{"formula": "amorphous InGaZnO4 (a-InGaZnO4)", "case": "O atom (bonded to 1 In, 1 Ga and 1 Zn; 2.82 Å from the defect) at interstitial H (charge -1; as a hydroxyl; nearest metals Ga at 2.4 Å, Ga at 2.4 Å, Zn at 2.6 Å, Zn at 3.1 Å and Zn at 3.1 Å)", "xc": "LAK on r2SCAN geometries", "remark": "such values missed their lab check; a learned potential made the glass; metals trap two of the electrons, and in HSE06 such forms are almost never as stable as charge +1; includes a lasting rearrangement of the glass; the sign means little, as η is near 1", "quadrupole coupling C_Q of ¹⁷O [MHz]": 3.75}
{"formula": "non-crystalline In–Ga–Zn oxide with [In]:[Ga]:[Zn] = 3:2:1", "case": "O atom (bonded to 2 In and 1 Ga; 2.31 Å from the defect) at an O vacancy holding one H (charge -1; as H on metal; the missing O was bonded to 3 In and 1 Ga; nearest metals Ga at 1.6 Å, In at 1.7 Å, In at 2.3 Å, In at 2.5 Å and Ga at 3.7 Å)", "xc": "LAK on r2SCAN geometries", "remark": "such values missed their lab check; a learned potential made the glass; it may ionize in a larger cell; metals trap two of the electrons, and in HSE06 such forms are almost never as stable as charge +1", "quadrupole coupling C_Q of ¹⁷O [MHz]": 4.97}